Relaxed structures from a DFT study of B on Si's site next to Ti on Hf's site in HfSiO4 (I41/amd)

They can include metastable forms and reference structures, such as a clean host or a free molecule. Learned potentials proposed many of the starting structures, and made any amorphous part.

A periodic cell (BHf29O120Si29Ti, charge -1), relaxed in HSE06:
180
Lattice="9.8859 3.2953 8.9375 3.2953 -9.8859 -8.9375 -3.2953 9.8859 -8.9375" pbc="T T T"
O 0.015 1.2 -15.967
O 1.208 -3.315 -14.484
O 1.212 -0.014 -13.814
Hf 3.287 0.001 -13.4
Si 0.024 3.286 -13.406
O 3.29 -2.083 -12.988
O 3.295 2.083 -12.985
O 0.011 2.074 -12.323
O 0.015 4.504 -12.335
Si 3.295 -3.295 -11.912
Si 3.29 3.297 -11.912
O 2.059 -0.003 -11.489
O 4.49 0.013 -11.5
O -2.086 6.581 -11.502
O 2.082 -3.298 -10.836
O 4.508 -3.292 -10.836
O 2.074 3.295 -10.839
O 4.491 3.297 -10.831
Hf 6.59 3.295 -10.534
Si 3.314 -6.595 -10.421
Si 3.276 0.004 -10.421
Hf -0.007 3.285 -10.419
O 6.575 -1.199 -10.017
O -0.077 1.201 -9.979
O 6.58 1.226 -10.044
O 0.002 5.377 -10.013
O 3.294 5.39 -9.35
O 3.327 -7.805 -9.341
O 3.316 -5.382 -9.344
O 3.274 -1.209 -9.344
O 3.263 1.214 -9.341
Si 6.57 0.017 -8.951
Hf 3.295 -3.295 -8.934
Hf 3.302 3.308 -8.934
Hf 9.878 3.283 -8.934
Si 0 6.591 -8.937
O 1.212 -3.296 -8.521
O 5.378 -3.294 -8.521
O 1.208 3.293 -8.519
O 5.37 3.298 -8.528
O 7.81 3.293 -8.528
O 5.354 0.021 -7.872
O 7.785 0.013 -7.872
O -1.213 6.583 -7.86
O 1.213 6.598 -7.86
O 5.46 -6.585 -7.843
O 1.13 -0.006 -7.843
Si 6.59 3.295 -7.467
Hf 3.304 6.623 -7.451
Hf 3.343 -6.6 -7.446
Si 6.594 -3.294 -7.448
Hf 3.247 0.01 -7.446
Si -0.004 3.292 -7.442
O 3.305 -4.51 -7.032
O 3.284 -2.081 -7.032
O 3.279 2.095 -7.03
O 9.888 2.064 -7.033
O 3.292 4.526 -7.033
O 6.605 -4.502 -6.364
O 6.583 -2.077 -6.378
O -0.012 2.084 -6.36
O 6.585 2.085 -6.379
O 0.004 4.508 -6.368
O 6.595 4.505 -6.379
O -0.005 8.673 -6.368
Si 3.295 -3.295 -5.957
Hf 6.573 0.008 -5.968
Si 3.29 3.312 -5.957
Si 9.89 3.278 -5.957
Hf 0 6.591 -5.957
Hf 6.607 6.583 -5.968
Hf 6.66 -6.589 -5.929
O 4.481 0.009 -5.551
O 4.512 6.611 -5.55
O 8.699 6.582 -5.551
O 4.537 -6.6 -5.545
O 2.053 0.009 -5.545
O 8.668 -0.02 -5.55
O 2.087 6.61 -5.546
O 2.082 -3.298 -4.882
O 4.508 -3.293 -4.882
O 8.674 -3.318 -4.889
O 2.083 3.31 -4.877
O 4.505 3.307 -4.885
O 8.675 3.284 -4.885
O 2.075 9.909 -4.886
Hf 6.595 -3.293 -4.47
Si 3.27 0.009 -4.469
Si 9.881 -0.029 -4.467
Hf 0.008 3.294 -4.462
Hf 6.59 3.295 -4.466
Si 3.3 6.62 -4.467
O 6.593 -5.377 -4.05
O 6.58 -1.216 -4.07
O 6.583 1.204 -4.064
O 0.004 5.378 -4.05
O 6.597 5.386 -4.064
O 6.6 7.806 -4.07
O 0 1.212 -4.047
O 9.887 -5.454 -3.471
O 3.28 -1.209 -3.398
O 9.89 -1.246 -3.399
O 3.284 1.221 -3.385
O 9.884 1.19 -3.388
O 3.296 5.401 -3.388
O 3.291 7.837 -3.399
Hf 9.893 -3.375 -3.012
Hf 3.295 -3.295 -2.978
Si 0.004 -0.002 -2.974
Si 6.585 -0.009 -2.987
Hf 3.323 3.31 -2.962
Hf 9.858 3.28 -2.961
Si 6.595 6.6 -2.987
Hf 3.288 9.965 -3.012
O 5.381 -3.286 -2.564
O 7.806 -3.298 -2.571
O 11.986 -3.309 -2.562
O 1.235 3.299 -2.551
O 5.387 3.299 -2.587
O 7.794 3.292 -2.587
O 5.374 9.889 -2.571
O 1.221 0 -1.902
O 5.368 -0.028 -1.919
O 7.805 -0.034 -1.923
O 5.375 6.624 -1.923
O 7.812 6.618 -1.919
Si 6.597 -3.281 -1.488
Hf 3.301 0.01 -1.481
Hf 9.875 -0.023 -1.491
Si 6.59 3.295 -1.473
Hf 3.305 6.614 -1.491
Si 6.584 9.872 -1.488
O 9.895 -4.521 -1.107
O 3.292 -2.082 -1.076
O 9.901 -2.096 -1.079
O 3.372 2.094 -1.042
O 9.811 2.076 -1.045
O 3.37 4.515 -1.045
O 6.59 2.03 -0.499
O 6.59 4.56 -0.499
O 6.598 -2.072 -0.409
O 6.582 8.662 -0.409
O 6.592 11.086 -0.413
Si 9.906 -3.312 -0.014
Hf 6.59 0.058 -0.013
Si 3.413 3.306 0.048
Si 9.767 3.285 0.048
Hf 6.59 6.533 -0.012
O 2.087 0.003 0.418
O 4.511 -0.001 0.421
O 8.671 -0.009 0.414
O 4.51 6.599 0.414
O 8.67 6.592 0.421
O 8.691 -3.309 1.066
O 11.122 -3.316 1.065
O 4.614 3.3 1.171
O 8.566 3.29 1.171
Si 3.298 0.003 1.495
Si 9.882 -0.001 1.489
Hf 6.581 9.854 1.486
O 6.59 -1.163 1.903
O 6.588 1.29 1.922
Ti 6.59 3.295 1.887
O 6.593 5.301 1.922
O 6.591 7.754 1.903
O 9.892 -1.218 2.559
O 3.306 1.211 2.578
O 9.871 1.207 2.573
Si 6.586 0.052 2.977
Hf 9.816 3.294 3.009
Si 6.595 6.539 2.977
O 5.483 3.296 3.497
O 7.698 3.295 3.497
O 7.802 0.023 4.049
O 7.81 6.568 4.052
Hf 9.881 -0.003 4.468
B 6.59 3.295 4.531
O 9.883 2.082 4.887
O 6.589 2.158 5.466
O 8.69 3.294 7.044

A periodic cell (BHf29O120Si29Ti, charge -2, net moment 1 μB), relaxed in HSE06:
180
Lattice="9.8859 3.2953 8.9375 3.2953 -9.8859 -8.9375 -3.2953 9.8859 -8.9375" pbc="T T T"
O -0.007 1.228 -16.005
O 1.213 -3.279 -14.488
O 1.202 0.023 -13.835
Hf 3.288 -0.001 -13.412
Si -0.001 3.29 -13.429
O 3.297 -2.07 -12.991
O 3.295 2.075 -12.987
O -0.006 2.083 -12.335
O 0.001 4.498 -12.336
Si 3.303 -3.286 -11.918
Si 3.292 3.288 -11.912
O 2.077 -0.006 -11.506
O 4.504 -0.006 -11.501
O -2.074 6.592 -11.506
O 2.091 -3.278 -10.847
O 4.521 -3.284 -10.849
O 2.077 3.286 -10.835
O 4.497 3.28 -10.831
Hf 6.588 3.338 -10.45
B 3.291 -6.592 -10.429
Si 3.29 -0.022 -10.424
Hf -0.002 3.289 -10.423
O 6.595 -1.206 -10.01
O -0.006 1.204 -10.016
O 6.588 1.222 -10.018
O 0.004 5.375 -10.015
O 3.304 -7.736 -9.436
O 3.305 -5.448 -9.436
O 3.297 -1.236 -9.353
O 3.287 1.196 -9.347
O 3.299 5.373 -9.341
Hf 3.288 -9.796 -8.977
Hf 3.298 -3.39 -8.977
Si 6.591 0.014 -8.941
Hf 3.285 3.286 -8.923
Si 0.006 6.59 -8.941
O 1.219 -3.312 -8.531
O 5.389 -3.306 -8.53
O 1.205 3.29 -8.515
O 5.362 3.292 -8.513
O 7.796 3.313 -8.527
O 5.399 -6.593 -7.855
O 1.21 -0.015 -7.871
O 5.378 0.007 -7.864
O 7.804 0.009 -7.864
O -1.209 6.598 -7.87
O 1.217 6.592 -7.864
Hf 3.294 -6.592 -7.59
Hf 3.291 -0.029 -7.454
Si 6.584 3.298 -7.452
Si 6.593 -3.294 -7.441
Si -0.004 3.292 -7.418
Hf 3.301 6.584 -7.447
O 3.308 -4.526 -7.067
O 3.309 -2.099 -7.037
O 3.262 2.073 -7.018
O 9.877 2.098 -7.039
O 3.263 4.498 -7.014
O 6.597 -4.51 -6.373
O 6.584 -2.074 -6.378
O -0.011 2.063 -6.375
O 6.588 2.084 -6.375
O -0.009 4.521 -6.374
O 6.574 4.506 -6.369
O -0.006 8.672 -6.376
Hf 6.578 -6.585 -5.956
Si 3.317 -3.318 -5.973
Hf -0.003 0.015 -5.96
Hf 6.594 -0.002 -5.959
Si 9.872 3.316 -5.976
Hf 0 6.569 -5.958
Hf 6.605 6.59 -5.968
Si 3.255 3.283 -5.932
O 4.515 -6.599 -5.549
O 2.084 -0.019 -5.548
O 4.508 0.003 -5.545
O 8.675 -0.001 -5.547
O 2.087 6.601 -5.542
O 4.511 6.586 -5.54
O 8.662 6.589 -5.548
O 2.096 -3.32 -4.898
O 4.522 -3.318 -4.887
O 8.661 -3.287 -4.904
O 4.484 3.288 -4.879
O 8.659 3.318 -4.894
O 2.082 9.884 -4.883
O 2.052 3.289 -4.836
Si 3.294 -0.004 -4.47
Si 9.889 -0.012 -4.465
Hf 6.556 3.301 -4.464
Si 3.298 6.591 -4.464
Hf 6.65 -3.298 -4.44
Hf -0.044 3.293 -4.278
O 6.583 -5.389 -4.051
O 6.583 -1.203 -4.058
O 0.011 1.184 -4.062
O 6.586 1.218 -4.054
O 0.014 5.403 -4.061
O 6.591 7.806 -4.051
O 6.583 5.381 -4.047
O 9.901 -5.384 -3.374
O 3.302 -1.222 -3.4
O 9.904 -1.199 -3.379
O 3.283 1.203 -3.387
O 9.878 1.227 -3.413
O 3.288 5.382 -3.382
O 3.305 7.808 -3.392
Hf 3.316 -3.309 -2.992
Si 6.588 0.003 -2.98
Hf 9.872 3.293 -2.987
Si 6.59 6.595 -2.974
Hf 3.297 9.898 -2.975
Ti 9.965 -3.293 -2.925
Hf 3.197 3.294 -2.939
O 5.382 -3.3 -2.551
O 7.813 -3.299 -2.572
O 5.352 3.301 -2.561
O 7.784 3.302 -2.565
O 5.385 9.889 -2.564
O 12.076 -3.296 -2.457
O 1.165 3.294 -2.448
O 1.22 -0.013 -1.913
O 5.375 -0.002 -1.904
O 7.795 0.012 -1.901
O 5.38 6.601 -1.896
O 7.803 6.594 -1.898
Si 6.621 -3.301 -1.494
Hf 3.294 -0.003 -1.49
Hf 9.891 -0.039 -1.518
Si 6.566 3.303 -1.489
Hf 3.301 6.593 -1.483
Si 6.6 9.905 -1.486
O 9.875 -4.515 -1.066
O 3.302 -2.085 -1.08
O 9.877 -2.074 -1.069
O 3.311 2.076 -1.063
O 9.879 2.073 -1.088
O 3.311 4.515 -1.061
O 6.596 -2.087 -0.409
O 6.58 2.088 -0.413
O 6.584 4.516 -0.407
O 6.596 8.687 -0.41
O 6.599 11.12 -0.416
Si 9.882 -3.294 -0.018
Hf 6.597 -0.001 -0.001
Si 3.304 3.295 0.004
Si 9.881 3.279 -0.008
Hf 6.603 6.602 0.026
O 2.083 0.011 0.407
O 4.51 -0.008 0.415
O 8.671 0.001 0.415
O 4.518 6.601 0.426
O 8.68 6.591 0.417
O 8.669 -3.296 1.074
O 11.08 -3.295 1.077
O 4.519 3.298 1.078
O 8.669 3.283 1.068
Si 3.292 -0.002 1.487
Si 9.893 -0.002 1.48
Hf 6.591 3.307 1.502
Hf 6.596 9.909 1.489
O 6.593 -1.213 1.906
O 6.59 1.213 1.904
O 6.625 5.392 1.924
O 6.624 7.81 1.922
O 9.883 -1.211 2.563
O 3.302 1.211 2.563
O 9.895 1.21 2.559
Si 6.592 0.001 2.98
Si 6.615 6.603 3.025
O 5.38 3.304 3.395
O 7.802 3.288 3.392
O 7.806 0 4.054
O 7.809 6.596 4.12
Hf 9.896 -0.002 4.462
Si 6.592 3.316 4.479
O 9.889 2.067 4.883
O 6.585 2.077 5.532
Si 9.888 3.283 5.957
O 8.677 3.277 7.03

A periodic cell (BHf29O120Si29Ti, charge -3, net moment 2 μB), relaxed in HSE06:
180
Lattice="9.8859 3.2953 8.9375 3.2953 -9.8859 -8.9375 -3.2953 9.8859 -8.9375" pbc="T T T"
O -0.018 1.194 -15.977
O 1.207 -3.303 -14.479
O 1.195 -0.023 -13.805
Hf 3.288 0.055 -13.426
Si 0.018 3.29 -13.425
O 3.295 -2.073 -13.003
O 3.27 2.025 -12.867
O 0.009 2.081 -12.321
O 0.014 4.501 -12.326
Si 3.293 -3.276 -11.921
Si 3.292 3.297 -11.899
O 2.058 -0.036 -11.474
O 4.509 -0.009 -11.49
O -2.079 6.576 -11.499
O 2.076 -3.267 -10.85
O 4.505 -3.286 -10.846
O 2.079 3.295 -10.802
O 4.5 3.296 -10.81
Hf 6.598 3.295 -10.56
Si 3.281 -6.587 -10.422
Si 3.289 -0.005 -10.427
Hf 0.008 3.288 -10.428
O 6.591 -1.198 -10.012
O -0.035 1.204 -9.993
O 6.582 1.228 -10.043
O 0.001 5.376 -10.012
O 3.23 -7.82 -9.381
O 3.216 -5.35 -9.387
O 3.292 5.385 -9.351
O 3.295 -1.214 -9.342
O 3.279 1.207 -9.346
Si 6.578 0.021 -8.952
Hf 3.295 -3.303 -8.939
Hf 3.308 3.296 -8.938
Si -0.002 6.588 -8.936
O 1.207 -3.282 -8.526
O 5.378 -3.294 -8.533
O 1.211 3.291 -8.508
O 5.364 3.296 -8.511
O 7.806 3.28 -8.53
O 5.243 -6.578 -8.101
O 1.19 -0.008 -7.866
O 5.364 0.033 -7.874
O 7.796 0.035 -7.877
O -1.217 6.573 -7.865
O 1.214 6.579 -7.865
Si 6.591 3.291 -7.465
Hf 3.302 6.593 -7.454
Hf 3.361 -6.593 -7.427
Si 6.588 -3.291 -7.44
Hf 3.264 0.003 -7.446
Si -0.004 3.295 -7.44
O 3.276 -4.492 -7.046
O 3.292 -2.075 -7.027
O 3.284 2.085 -7.023
O 9.889 2.071 -7.026
O 3.291 4.513 -7.026
O 6.581 -2.033 -6.412
O -0.007 2.087 -6.36
O 6.59 2.086 -6.371
O 0.003 4.51 -6.367
O 6.591 4.499 -6.374
O -0.009 8.631 -6.404
O 6.591 -4.45 -6.34
Si 3.291 -3.294 -5.959
Hf 6.579 0.001 -5.963
Si 3.291 3.301 -5.95
Si 9.882 3.289 -5.955
Hf 0 6.599 -5.952
Hf 6.607 6.58 -5.971
Ti 6.773 -6.588 -5.807
O 4.466 -6.595 -5.595
O 4.51 6.597 -5.551
O 2.067 0.003 -5.546
O 4.494 0.007 -5.544
O 8.669 -0.004 -5.546
O 2.086 6.595 -5.543
O 8.632 6.587 -5.5
O 2.077 -3.304 -4.884
O 4.493 -3.277 -4.874
O 8.683 -3.284 -4.882
O 2.082 3.308 -4.873
O 4.508 3.299 -4.88
O 8.666 3.292 -4.88
O 2.089 9.875 -4.878
Hf 6.59 -3.346 -4.494
Si 3.276 0.004 -4.47
Si 9.88 -0.021 -4.464
Hf 0.003 3.296 -4.458
Hf 6.59 3.293 -4.462
Si 3.301 6.614 -4.467
O 6.585 -1.222 -4.071
O 6.588 1.206 -4.052
O 6.577 5.375 -4.052
O 6.58 7.807 -4.054
O 0.041 1.221 -4.033
O 0.001 5.385 -4.048
O 6.569 -5.317 -3.932
O 9.938 -5.446 -3.459
O 3.283 -1.209 -3.392
O 9.892 -1.235 -3.395
O 3.291 1.22 -3.396
O 9.869 1.197 -3.39
O 3.299 5.394 -3.398
O 3.304 7.827 -3.395
Hf 9.888 -3.391 -3.016
Hf 3.304 -3.298 -2.978
Si 0.02 -0.003 -2.974
Si 6.588 -0.02 -2.988
Hf 3.309 3.307 -2.95
Hf 9.879 3.29 -2.966
Si 6.592 6.593 -2.983
Hf 3.288 9.978 -3.011
O 7.817 -3.283 -2.555
O 11.975 -3.304 -2.592
O 5.393 3.294 -2.572
O 7.8 3.294 -2.564
O 5.38 9.899 -2.57
O 5.367 -3.26 -2.546
O 1.218 3.309 -2.544
O 1.231 0.006 -1.896
O 5.376 -0.019 -1.912
O 7.802 -0.023 -1.913
O 5.38 6.604 -1.909
O 7.807 6.6 -1.912
Si 6.597 -3.287 -1.494
Hf 3.299 0.019 -1.477
Hf 9.881 -0.026 -1.495
Si 6.592 3.293 -1.464
Hf 3.299 6.607 -1.49
Si 6.589 9.884 -1.49
O 9.899 -4.522 -1.101
O 3.285 -2.083 -1.07
O 9.907 -2.094 -1.074
O 3.354 2.094 -1.086
O 9.84 2.073 -1.059
O 3.354 4.519 -1.09
O 6.597 -2.081 -0.407
O 6.596 2.055 -0.434
O 6.597 4.53 -0.433
O 6.581 8.671 -0.416
O 6.602 11.096 -0.414
Hf 13.171 -6.579 0
Si 9.906 -3.314 -0.011
Hf 6.584 0.019 -0.001
Si 3.311 3.308 0.026
Si 9.839 3.284 0.026
Hf 6.584 6.567 -0.002
O 2.085 0.01 0.412
O 4.505 -0.011 0.413
O 8.671 -0.021 0.413
O 4.504 6.609 0.408
O 8.673 6.602 0.417
O 8.677 -3.315 1.056
O 11.101 -3.316 1.084
O 4.532 3.301 1.073
O 8.639 3.292 1.122
Si 3.293 0.004 1.505
Si 9.882 -0.002 1.489
Hf 6.583 9.885 1.485
Hf 6.53 3.295 1.687
O 6.587 -1.225 1.912
O 6.606 1.185 1.896
O 6.606 5.405 1.894
O 6.582 7.816 1.907
O 9.887 -1.219 2.558
O 3.297 1.162 2.604
O 9.878 1.203 2.572
Si 6.591 -0.007 2.982
Hf 9.804 3.294 3.017
Si 6.593 6.598 2.978
O 5.593 3.296 3.518
O 7.832 3.293 3.541
O 7.813 -0.009 4.046
O 7.815 6.601 4.039
Hf 9.885 -0.002 4.47
B 6.658 3.294 4.477
O 9.932 2.071 4.901
O 6.637 2.149 5.478
O 8.704 3.273 7.039

A periodic cell (BHf29O120Si29Ti, charge -1), relaxed in DD-r2SCAN (26.9% exact exchange):
180
Lattice="9.8282 3.2761 8.9057 3.2761 -9.8282 -8.9057 -3.2761 9.8282 -8.9057" pbc="T T T"
O 0.015 1.195 -15.906
O 1.202 -3.296 -14.428
O 1.206 -0.014 -13.769
Hf 3.267 0.001 -13.352
Si 0.026 3.267 -13.359
O 3.27 -2.069 -12.938
O 3.276 2.069 -12.934
O 0.011 2.06 -12.283
O 0.015 4.48 -12.295
Si 3.275 -3.276 -11.869
Si 3.272 3.278 -11.869
O 4.465 0.013 -11.454
O -2.073 6.542 -11.456
O 2.045 -0.004 -11.444
O 2.068 -3.28 -10.801
O 4.483 -3.273 -10.801
O 2.06 3.276 -10.805
O 4.466 3.278 -10.795
Hf 6.551 3.276 -10.498
Si 3.294 -6.557 -10.384
Si 3.257 0.004 -10.384
Hf -0.006 3.266 -10.382
O 6.536 -1.193 -9.976
O 6.541 1.221 -10.004
O 0.002 5.344 -9.973
O -0.077 1.195 -9.94
O 3.308 -7.761 -9.312
O 3.297 -5.349 -9.314
O 3.254 -1.203 -9.314
O 3.242 1.209 -9.312
O 3.274 5.357 -9.321
Hf 3.275 -3.276 -8.902
Si 6.53 0.018 -8.919
Hf 3.283 3.288 -8.902
Hf 9.82 3.264 -8.902
Si -0.001 6.552 -8.905
O 1.206 -3.277 -8.486
O 5.344 -3.275 -8.486
O 1.203 3.273 -8.485
O 5.337 3.278 -8.494
O 7.766 3.273 -8.494
O 5.428 -6.547 -7.819
O 1.123 -0.006 -7.819
O 5.319 0.021 -7.848
O 7.74 0.014 -7.847
O -1.209 6.545 -7.835
O 1.207 6.56 -7.835
Hf 3.326 -6.562 -7.419
Si 6.555 -3.275 -7.421
Hf 3.225 0.009 -7.419
Si -0.003 3.273 -7.415
Si 6.551 3.276 -7.44
Hf 3.285 6.584 -7.424
O 3.286 -4.485 -7.003
O 3.265 -2.067 -7.003
O 3.26 2.081 -7
O 9.83 2.05 -7.003
O 3.273 4.502 -7.003
O 6.544 -2.063 -6.359
O 6.546 2.072 -6.36
O 6.557 4.48 -6.36
O 6.567 -4.478 -6.346
O -0.012 2.07 -6.341
O 0.005 4.483 -6.349
O -0.006 8.621 -6.349
Hf 6.626 -6.551 -5.906
Si 3.275 -3.276 -5.936
Hf 6.533 0.008 -5.946
Si 3.271 3.293 -5.936
Si 9.832 3.259 -5.936
Hf 6.57 6.544 -5.946
Hf -0.001 6.552 -5.936
O 4.514 -6.561 -5.52
O 2.037 0.009 -5.52
O 4.455 0.009 -5.527
O 8.615 -0.021 -5.526
O 8.648 6.543 -5.527
O 2.073 6.572 -5.522
O 4.488 6.573 -5.526
O 2.068 -3.279 -4.869
O 4.483 -3.274 -4.869
O 8.621 -3.298 -4.876
O 2.069 3.29 -4.863
O 4.481 3.288 -4.871
O 8.622 3.264 -4.871
O 2.06 9.85 -4.873
Hf 6.556 -3.274 -4.454
Si 3.249 0.009 -4.453
Si 9.822 -0.03 -4.451
Si 3.281 6.582 -4.45
Hf 0.007 3.275 -4.446
Hf 6.551 3.276 -4.449
O 6.541 -1.21 -4.05
O 6.562 7.762 -4.05
O 6.555 -5.344 -4.031
O -0.002 1.207 -4.028
O 6.544 1.199 -4.045
O 0.004 5.345 -4.032
O 6.559 5.353 -4.045
O 9.829 -5.418 -3.465
O 3.26 -1.204 -3.389
O 9.831 -1.241 -3.39
O 3.263 1.216 -3.377
O 9.826 1.184 -3.38
O 3.277 5.368 -3.38
O 3.272 7.793 -3.39
Hf 9.835 -3.355 -3.001
Hf 3.275 -3.276 -2.967
Si 0.003 -0.002 -2.963
Si 6.546 -0.008 -2.975
Hf 3.302 3.291 -2.951
Hf 9.801 3.261 -2.951
Si 6.557 6.56 -2.975
Hf 3.268 9.907 -3.001
O 5.348 -3.266 -2.551
O 7.763 -3.279 -2.557
O 5.354 3.28 -2.571
O 7.749 3.272 -2.571
O 5.34 9.83 -2.557
O 11.914 -3.289 -2.549
O 1.229 3.279 -2.539
O 1.215 0 -1.899
O 5.335 -0.026 -1.914
O 7.76 -0.031 -1.918
O 5.342 6.583 -1.918
O 7.768 6.578 -1.914
Si 6.558 -3.262 -1.482
Hf 3.281 0.01 -1.476
Hf 9.818 -0.023 -1.485
Si 6.551 3.276 -1.466
Hf 3.285 6.575 -1.485
Si 6.545 9.814 -1.482
O 9.838 -4.497 -1.099
O 3.272 -2.068 -1.067
O 9.843 -2.083 -1.07
O 3.352 2.081 -1.035
O 9.753 2.061 -1.038
O 3.35 4.491 -1.038
O 6.551 2.021 -0.49
O 6.552 4.531 -0.491
O 6.56 -2.058 -0.411
O 6.543 8.61 -0.411
O 6.553 11.023 -0.415
Si 9.849 -3.294 -0.013
Hf 6.551 0.054 -0.01
Si 3.394 3.287 0.047
Si 9.709 3.265 0.047
Hf 6.551 6.498 -0.01
O 2.072 0.003 0.421
O 4.485 -0.002 0.424
O 8.618 -0.01 0.417
O 4.484 6.561 0.417
O 8.618 6.554 0.424
O 8.639 -3.29 1.059
O 11.06 -3.297 1.058
O 4.593 3.281 1.158
O 8.51 3.271 1.158
Si 3.278 0.003 1.49
Si 9.824 -0.002 1.485
Hf 6.542 9.797 1.482
O 6.551 -1.158 1.9
O 6.549 1.283 1.917
Ti 6.551 3.276 1.86
O 6.554 5.269 1.917
O 6.552 7.71 1.9
O 9.835 -1.213 2.547
O 3.287 1.206 2.564
O 9.813 1.202 2.56
Si 6.547 0.052 2.966
Hf 9.753 3.274 2.999
Si 6.556 6.5 2.966
O 5.446 3.276 3.481
O 7.657 3.276 3.481
O 7.758 0.022 4.03
O 7.766 6.53 4.033
Hf 9.823 -0.003 4.452
B 6.552 3.276 4.507
O 9.824 2.068 4.874
O 6.55 2.142 5.441
O 8.637 3.274 7.016

A periodic cell (BHf29O120Si29Ti, charge -2, net moment 1 μB), relaxed in DD-r2SCAN (26.9% exact exchange):
180
Lattice="9.8282 3.2761 8.9057 3.2761 -9.8282 -8.9057 -3.2761 9.8282 -8.9057" pbc="T T T"
O -0.006 1.223 -15.943
O 1.208 -3.26 -14.432
O 1.197 0.024 -13.788
Hf 3.27 0 -13.363
Si -0.001 3.271 -13.381
O 3.278 -2.056 -12.94
O 3.276 2.062 -12.937
O -0.005 2.069 -12.294
O 0.002 4.474 -12.295
Si 3.284 -3.267 -11.875
Si 3.273 3.269 -11.869
O 2.064 -0.005 -11.46
O 4.48 -0.005 -11.456
O -2.059 6.554 -11.461
O 2.078 -3.257 -10.812
O 4.497 -3.264 -10.814
O 2.064 3.268 -10.8
O 4.473 3.261 -10.797
B 3.27 -6.553 -10.392
Si 3.271 -0.021 -10.386
Hf -0.001 3.271 -10.385
Hf 6.55 3.319 -10.412
O 6.557 -1.199 -9.97
O -0.006 1.199 -9.975
O 6.551 1.218 -9.979
O 0.005 5.342 -9.975
O 3.284 -7.693 -9.404
O 3.285 -5.412 -9.404
O 3.279 -1.231 -9.323
O 3.268 1.191 -9.318
O 3.281 5.34 -9.312
Hf 3.269 -9.739 -8.944
Hf 3.28 -3.367 -8.944
Si 6.553 0.015 -8.909
Hf 3.267 3.267 -8.892
Si 0.007 6.552 -8.909
O 1.214 -3.29 -8.495
O 5.356 -3.285 -8.495
O 1.2 3.271 -8.48
O 5.33 3.272 -8.478
O 7.753 3.293 -8.492
O 5.367 -6.555 -7.83
O 1.205 -0.014 -7.846
O 5.346 0.009 -7.84
O 7.761 0.01 -7.84
O -1.203 6.56 -7.845
O 1.213 6.554 -7.84
Hf 3.275 -6.553 -7.561
Si 6.555 -3.274 -7.414
Hf 3.273 -0.027 -7.426
Si -0.002 3.274 -7.391
Si 6.546 3.279 -7.425
Hf 3.283 6.546 -7.42
O 3.29 -4.5 -7.036
O 3.291 -2.084 -7.006
O 3.243 2.059 -6.989
O 9.82 2.085 -7.008
O 3.244 4.474 -6.985
O 6.559 -4.485 -6.354
O 6.545 -2.059 -6.358
O -0.01 2.051 -6.355
O 6.55 2.071 -6.355
O -0.007 4.496 -6.354
O 6.536 4.482 -6.35
O -0.006 8.62 -6.356
Si 3.299 -3.298 -5.951
Si 9.815 3.297 -5.953
Hf 6.541 -6.546 -5.935
Hf -0.002 0.015 -5.938
Hf 6.556 -0.001 -5.937
Si 3.236 3.265 -5.911
Hf 0 6.533 -5.936
Hf 6.566 6.553 -5.947
O 4.491 -6.56 -5.525
O 2.071 -0.018 -5.524
O 4.484 0.004 -5.521
O 8.623 -0.001 -5.523
O 4.487 6.548 -5.516
O 2.074 6.564 -5.517
O 8.611 6.552 -5.524
O 2.083 -3.3 -4.884
O 4.499 -3.298 -4.872
O 8.61 -3.267 -4.892
O 4.46 3.269 -4.866
O 8.607 3.3 -4.88
O 2.069 9.827 -4.869
O 2.038 3.271 -4.823
Si 3.276 -0.003 -4.453
Hf 6.612 -3.278 -4.424
Si 9.832 -0.013 -4.448
Hf 6.519 3.282 -4.448
Si 3.28 6.553 -4.448
Hf -0.043 3.275 -4.266
O 6.545 -5.356 -4.032
O 6.545 -1.197 -4.039
O 0.012 1.179 -4.043
O 6.549 1.213 -4.035
O 6.545 5.349 -4.029
O 0.015 5.371 -4.043
O 6.553 7.763 -4.033
O 9.843 -5.349 -3.366
O 3.284 -1.216 -3.391
O 9.847 -1.194 -3.371
O 3.265 1.199 -3.378
O 9.821 1.221 -3.405
O 3.27 5.35 -3.374
O 3.286 7.765 -3.383
Hf 3.298 -3.288 -2.98
Si 0.003 -0.011 -2.969
Si 6.551 0.004 -2.969
Hf 9.815 3.274 -2.976
Si 6.552 6.558 -2.963
Hf 3.279 9.841 -2.964
Ti 9.907 -3.273 -2.915
Hf 3.18 3.276 -2.929
O 7.772 -3.279 -2.559
O 7.74 3.283 -2.552
O 5.353 9.833 -2.55
O 5.351 -3.28 -2.537
O 5.318 3.283 -2.548
O 12 -3.276 -2.446
O 1.161 3.276 -2.437
O 1.216 -0.012 -1.91
O 5.343 -0.001 -1.901
O 7.752 0.013 -1.898
O 5.348 6.564 -1.893
O 7.76 6.557 -1.895
Si 6.585 -3.281 -1.489
Hf 3.275 -0.002 -1.484
Hf 9.834 -0.038 -1.512
Si 6.528 3.284 -1.484
Hf 3.283 6.556 -1.477
Si 6.562 9.849 -1.481
O 9.817 -4.49 -1.056
O 3.284 -2.07 -1.071
O 9.819 -2.059 -1.058
O 3.293 2.063 -1.055
O 9.822 2.059 -1.079
O 3.293 4.491 -1.053
O 6.559 -2.073 -0.412
O 6.541 2.075 -0.416
O 6.546 4.492 -0.41
O 6.559 8.636 -0.412
O 6.561 11.059 -0.419
Si 9.826 -3.274 -0.017
Hf 6.559 0 -0.001
Si 3.285 3.277 0.004
Si 9.824 3.26 -0.007
Hf 6.565 6.565 0.026
O 2.07 0.011 0.41
O 4.486 -0.008 0.418
O 8.62 0.003 0.419
O 4.494 6.564 0.429
O 8.629 6.553 0.419
O 8.618 -3.276 1.067
O 11.017 -3.275 1.071
O 4.494 3.279 1.07
O 8.617 3.264 1.061
Si 3.273 -0.001 1.482
Si 9.836 0 1.475
Hf 6.553 3.289 1.496
Hf 6.558 9.852 1.485
O 6.555 -1.207 1.903
O 6.551 1.208 1.901
O 6.586 5.359 1.92
O 6.586 7.767 1.918
O 9.826 -1.205 2.55
O 9.837 1.206 2.547
O 3.283 1.206 2.551
Si 6.554 0.002 2.97
Si 6.577 6.565 3.013
O 5.347 3.286 3.387
O 7.758 3.27 3.384
O 7.763 0.001 4.036
O 7.767 6.558 4.098
Hf 9.84 -0.001 4.446
Si 6.553 3.299 4.463
O 9.832 2.054 4.871
O 6.546 2.065 5.508
O 8.625 3.257 7.001
